{"formula": "monoclinic HfO2", "case": "Zr–vacancy defect pair (Zr_Hf–V_O), charge -1, spin 1/2, on the O site with 4 Hf at a mean 2.20 Å, about C1 symmetry, nucleus: Hf with 6 O at 2.02 to 2.28 Å, 3.28 Å from the atom with the most spin", "xc": "DD-PBE0 on HSE06 geometries", "atomic spin population (Voronoi partitioning) [electrons]": 0.064}
{"formula": "3C-SiC", "sg": "F-43m", "case": "Mn-for-Si substitution (Mn_Si), 3C polytype, charge -1, spin 2, about Cs symmetry, nucleus: Si with 4 C at 1.86 to 1.90 Å, 3.07 Å from the atom with the most spin, mean of 4 alike, the lower in isotropic coupling's size of 2 such", "xc": "HSE06", "atomic spin population (Voronoi partitioning) [electrons]": 0.014, "integrated s spin density inside the atomic PAW sphere [electrons]": 0.003, "PAW-sphere p spin population of the atom [electrons]": 0.004, "Nd↑ − Nd↓ in the atom's PAW sphere [electrons]": 0.001}